formula, space group, method, inverse screening length [Å⁻¹]
NbScO4, C2/m, a fit to the RPA's screening (on r²SCAN's bands), 1.34
IrN2, P21/c, a fit to the RPA's screening (on r²SCAN's bands), 1.58
WSrN3, P21/c, a fit to the RPA's screening (on r²SCAN's bands), 1.31
PtMgF6, R-3, a fit to the RPA's screening (on r²SCAN's bands), 1.42
SnLi2Se3, Cc, a fit to the RPA's screening (on r²SCAN's bands), 1.14
K4Hf5O12, P-3m1, a fit to the RPA's screening (on r²SCAN's bands), 1.41
Nb3LaO9, C2/m, a fit to the RPA's screening (on r²SCAN's bands), 1.33
AlYTe3, Ama2, a fit to the RPA's screening (on r²SCAN's bands), 1.10